Compound & Space group & Case & Method & Result \\
\hline
SnGeN2 & Ima2 & -3% biaxial strain in the (010) plane & PBE & longest N bond length in the first coordination shell 1.898 Å; relative change in the (010) interplanar spacing 1.882 % \\
YSc2In2N5 & Immm & +1% biaxial strain in the (100) plane & PBEsol & longest N bond length in the first coordination shell 2.361 Å; relative change in the (100) interplanar spacing -0.513 % \\